Formula  Space group  Method  Remark  Volume [A^3/atom]
Ca122 (CaFe2As2)  P-3m1  DFT-PBEsol  not the ground state  17.5
MgZn4Se2Te3  R3m  DFT-HSE06  -  27.4